DFT results

1. Ag5Zn4Al(105) (P4/mmm, no. 123): r²SCAN γ_surf 0.9 J/m²
2. NbSe5(001) (C2/m, no. 12): r²SCAN+rVV10 γ_surf 0.2 J/m²
3. Sc2CoCuSn2(10-12) (P3m1, no. 156), spin-paired calculation: GGA-PBEsol γ_surf 1.3 J/m²
4. Y3In5O12(110) (Ia-3d, no. 230): r²SCAN γ_surf 1.6 J/m²
5. Zn2SiTe4(110) (I-4, no. 82): r²SCAN γ_surf 0.5 J/m²
6. SrCu5Al7(101) (Imm2, no. 44): r²SCAN γ_surf 1.2 J/m²
7. Li4CoTeO6(001) (C2, no. 5): r²SCAN (remark: may be polar) γ_surf 2.0 J/m²
8. Mn3Ga2Al(010) (Cmmm, no. 65): r²SCAN γ_surf 1.3 J/m²
9. GdZnAl(10-13) (P63/mmc, no. 194): r²SCAN γ_surf 1.2 J/m²
10. Hf(30-31) (P6/mmm, no. 191): r²SCAN γ_surf 2.1 J/m²
11. Ba7Al4Ge9 (Fmm2), (101) surface: r²SCAN γ_surf 0.6 J/m²
12. Cu2HgSiTe2Se2(001) (Fmm2, no. 42): r²SCAN (remark: may be polar) γ_surf 0.7 J/m²
13. Ti3Cu2O(211) (P4132, no. 213): r²SCAN γ_surf 2.0 J/m²
14. Pr2Ir3Al9(010) (Cmcm, no. 63): r²SCAN γ_surf 1.7 J/m²
15. Cs2HgAsBr6(111) (Fm-3m, no. 225): r²SCAN+rVV10 γ_surf 0.1 J/m²
16. Li2SnSe3 (Cc), (010) surface: r²SCAN+rVV10 γ_surf 0.5 J/m²